First-principles data

Compound  Symmetry  Functional  Remark  Energy of mixing from BaWO4 and BaTeO4 in the I41/a structure [meV/atom]
Ba<sub>2</sub>WTeO<sub>8</sub>  I-4, No. 82  DFT (PBE)  doubtful: it includes the strain energy of another functional's geometry  1.278